Simulation summary

| crystal | space group | case | functional | magnetic moment of W [μB] |
|---|---|---|---|---|
| Rh | Fm-3m | solute W on the (111) surface, unreconstructed, with the B step (close-packed, with a triangular microfacet), on the vicinal (332) surface with terraces 12.3 Å wide, one W per 8.0 Å of step, with W as an adatom on the terrace, in an fcc hollow | PBEsol | 0.0 |